tetragonal K₄RuO₄ [#87] | DFT-HSE06 | calculated band gap: 2.21 eV
orthorhombic K₅TiCl₈ [#65] | r2SCAN+U+rVV10 | hole mass (along b): 15 m_e | hole mass (along a): 32 m_e
cubic MgNbFeIr [#216] | DFT-r2SCAN | sizes of spin moments (with spin-orbit coupling, Fe): 2.53 μB | sizes of spin moments (with spin-orbit coupling, Ir): 0.20 μB
monoclinic SrMnSn₂Br₈ [#10] | r2SCAN+U+rVV10 | mean electron mass: 0.90 electron masses
orthorhombic Ca₃Cu₂Zn₃ [#63] | DFT-r2SCAN | electrons per atom (filled shells, Cu 3d): 9.9 | band centre from the Fermi level (filled shells, Cu 3d): -3.06 eV | electrons per atom (filled shells, Zn 3d): 10 | band centre from the Fermi level (filled shells, Zn 3d): -7.39 eV
monoclinic Mg₈PdAg₂ [#12] | DFT-r2SCAN | resistivity times mean free path along worst axis: 15.8 ×10⁻¹⁶ Ω m²
monoclinic Cs₃Sn₂(SO₄)₂Cl₃ [#12] | DFT-r2SCAN | bulk modulus: 20 GPa
tetragonal Ti₃Mn₂Ga [#123] | DFT-r2SCAN | field gradient Vzz (Mn): 2.44 ×10²¹ V/m² | field gradient's asymmetry (Mn): 0.00 | quadrupole coupling size (Mn): 19.5 MHz | highest NQR line (Mn): 5.84 MHz | field gradient Vzz (Ga): -3.53 ×10²¹ V/m² | field gradient's asymmetry (Ga): 0.00